Computed values

LiNbO3-type ZnSnO3 in R3c
functional: HSE06 hybrid DFT
κL along the highest-κL direction (BTE, HSE06, 300 K): 8.39 W/mK